| Formula | Symmetry | Case | Theory | Result |
|---|---|---|---|---|
| AlGa$_{2}$P$_{3}$ | I$\bar{4}$m2, #119 | +1% biaxial strain in the (001) plane | mBJ | theoretical smallest direct gap 2.442 eV |
| Cu2InGaSe4 | I-4 | +4.5% uniaxial strain along [001] | DFT (PBEsol) | lattice constant a 5.578 Å; lattice constant c 11.89 Å; density 5.634 g/cm³; mean distance to the nearest neighbour 2.438 Å; shortest distance from In to its first shell of neighbours 2.615 Å; longest distance from In to its first shell of neighbours 2.615 Å |